First-principles data

Crystal & Space group & Theory & Energy above the convex hull of competing phases [meV atom⁻¹] \\
\hline
CaLaNiFeO$_{6}$ & Pc, #7 & r2SCAN & -7 \\